Simulation summary

Task: estimate the r²SCAN result for Ti2IrO6 [Pmma].
Answer: bulk modulus K 245 GPa

Q: What does r²SCAN give for Li2HgAl2S5 [C2]?
A: The bulk modulus K is 49 GPa.

Task: estimate the r²SCAN result for Fe2Co [P-3m1].
Answer: bulk modulus K 198 GPa

Q: What does r²SCAN give for BiRh4Te7 [#146]?
A: The bulk modulus K is 103 GPa.

Task: estimate the r²SCAN result for MgPtTe [#216].
Answer: bulk modulus K 98 GPa

Q: What does r²SCAN give for Ba3Sr2(O2)4F2 [C2/m]?
A: The bulk modulus K is 76 GPa.

Q: What does r2SCAN+rVV10 give for Hf4In2C3Bi2 [P-3m1]?
A: The bulk modulus K is 74 GPa.

Q: What does r2SCAN+D4 give for Bi6MoO9Cl6 [#7]?
A: The bulk modulus K is 46 GPa.

Task: estimate the r2SCAN+U result for Tm2V2O7 pyrochlore.
Answer: bulk modulus K 220 GPa

Task: estimate the r²SCAN result for RhIrO4 [#65].
Answer: bulk modulus K 277 GPa

Task: estimate the r2SCAN+rVV10 result for Pb2MgSe3 [#11].
Answer: bulk modulus K 56 GPa

Task: estimate the r²SCAN result for WIr2 [#62].
Answer: bulk modulus K 370 GPa